Q: What does DFT-r2SCAN give for Y2Pd2Cu in C2/m?
A: The avg. Bader vol. (Y) is 16.0 Å³, the avg. Bader vol. (Pd) is 25.6 Å³ and the avg. Bader vol. (Cu) is 17.5 Å³.